{"formula": "a vacancy of S in free-standing monolayer MoS2 (2H) under 2% biaxial compression", "xc": "r2SCAN+rVV10", "remark": "such values missed their lab check", "donor level (+/0) above Ev [eV]": -0.39, "donor level (+/0) below Ec [eV]": 2.42, "absolute (+1/0) transition level (vacuum level = 0) [eV]": -6.50, "acceptor level (0/−) above Ev [eV]": 1.66, "acceptor level (0/−) below Ec [eV]": 0.37, "absolute (0/-1) transition level (vacuum level = 0) [eV]": -4.44}
{"formula": "bromellite (BeO)", "case": "Be vacancy complexed with H at an interstitial site, ground-state structure at each charge state q", "xc": "DD-r2SCAN", "remark": "not checked against measurements", "acceptor level (0/−) above Ev [eV]": 2.76, "rate of change with pressure of ET − EV for the (0/-1) level [meV/GPa]": 1, "d[EC − ε(0/-1)]/dP [meV/GPa]": 50}